At the GGA-PBEsol level, a neutral P vacancy in Hf2Nb2C2PN in I4/mmm, #139 (32-atom cell) shows a density of states N(E) averaged over approximately E_F ± 0.4 eV of 0.382 states/eV per atom.
According to DFT-LDA, TiPtSe2Te2 in P-3m1, #164 has a density of states N(E) averaged over approximately E_F ± 0.4 eV of 0.627 states/eV per atom, a max. atomic spin moment m_s of 0.000 Bohr magnetons and a spin polarisation of the electronic states near the Fermi level of 12.80 %.
At the PW91 level, CoNi3Si8 in Pmmm, #47 shows a density of states N(E) averaged over approximately E_F ± 0.4 eV of 0.213 states/eV per atom.
At the GGA-PBE level, a neutral P-on-Al antisite in Al2NP in R-3m, #166 (28-atom cell) shows a density of states N(E) averaged over approximately E_F ± 0.4 eV of 0.192 states/eV per atom.
According to GGA-PBE, a neutral Si vacancy in LaRu2Si2 in I4/mmm, #139 (25-atom cell) has a density of states N(E) averaged over approximately E_F ± 0.4 eV of 0.620 states/eV per atom.
According to GGA-PBEsol, Co substituting for Fe in FeNi2 in I4/mmm (11.1% Co) has a density of states N(E) averaged over approximately E_F ± 0.4 eV of 1.006 states/eV per atom, a spin polarisation of the electronic states near the Fermi level of -45.00 %, a total spin moment per cell of 33.23 Bohr magnetons and a max. atomic spin moment m_s of 2.601 Bohr magnetons.
According to PW91, an isolated sheet of WVSe2S2 (remark: doubtful) has a density of states N(E) averaged over approximately E_F ± 0.4 eV of 0.515 states/eV per atom.
At the PBE+D3(BJ) level, a neutral Mo-on-W antisite (site 2 of 2) in NbW2MoS8 in Pmm2, #25 (24-atom cell) shows a density of states N(E) averaged over approximately E_F ± 0.4 eV of 0.240 states/eV per atom.